{"formula": "Ga12PbSn", "sg": "P4/mmm", "case": "at 6 GPa", "xc": "PBEsol", "remark": "doubtful", "density of states within about 0.4 eV of the Fermi level [states/eV per atom]": 0.495}
{"formula": "TiNb3Ir8", "sg": "P-4m2, No. 115", "xc": "LDA", "density of states within about 0.4 eV of the Fermi level [states/eV per atom]": 1.241}
{"formula": "NbWMo2S8", "sg": "Pmm2", "case": "+4.5% shear strain between [100] and [001]", "xc": "r2SCAN+D3(BJ)", "density of states within about 0.4 eV of the Fermi level [states/eV per atom]": 0.271, "energy relative to the unstrained cell [meV/atom]": 9.294, "shear stress [GPa]": 3.693}
{"formula": "ZrCo6Ge3Si3", "sg": "P-6m2", "case": "at 6 GPa", "xc": "PBEsol", "density of states within about 0.4 eV of the Fermi level [states/eV per atom]": 0.658}
{"formula": "TiCuAl4", "sg": "Cmme", "xc": "PBEsol", "density of states within about 0.4 eV of the Fermi level [states/eV per atom]": 0.592}
{"formula": "AuCuSn2", "sg": "P3m1, No. 156", "xc": "LDA", "density of states within about 0.4 eV of the Fermi level [states/eV per atom]": 0.319}
{"formula": "NbW3S8", "sg": "P-6m2, No. 187", "case": "+2.4% biaxial strain in the (0001) plane, other dimensions held", "xc": "revPBE", "remark": "doubtful: the average over energy may be far from the value at the Fermi level itself, and can even change the other way", "density of states within about 0.4 eV of the Fermi level [states/eV per atom]": 0.190}
{"formula": "Hf2S2SeTe", "sg": "Cm, No. 8", "case": "+2.25% shear strain between [010] and [100]", "xc": "revTPSS", "remark": "doubtful: the cells may differ in a second way, such as a distortion that only some of them made, so their differences needn't come from the stated change", "density of states within about 0.4 eV of the Fermi level [states/eV per atom]": 0.162}
{"formula": "MnIn4", "sg": "Im-3m", "xc": "PBEsol", "density of states within about 0.4 eV of the Fermi level [states/eV per atom]": 0.398, "largest spin moment on one atom [μB]": 2.223}
{"formula": "Mo3ReS8", "sg": "Pmm2, No. 25", "case": "-3% biaxial strain in the (010) plane", "xc": "GFN1-xTB (tight binding)", "remark": "doubtful: it relaxed to a cell whose proportions differ from the given one's by over 8%", "density of states within about 0.4 eV of the Fermi level [states/eV per atom]": 0.234, "energy relative to the unstrained cell [meV/atom]": 18.71, "mean in-plane stress, positive in tension [GPa]": -5.732}
{"formula": "Sn2TiMo2S10", "sg": "P-3m1, No. 164", "xc": "LDA", "density of states within about 0.4 eV of the Fermi level [states/eV per atom]": 0.362}
{"formula": "Hf4Zr3N7", "sg": "R-3m, No. 166", "case": "+1.5% shear strain between [0001] and [1-100]", "xc": "PBEsol", "density of states within about 0.4 eV of the Fermi level [states/eV per atom]": 0.303, "energy relative to the unstrained cell [meV/atom]": 1.700, "shear stress [GPa]": 3.132}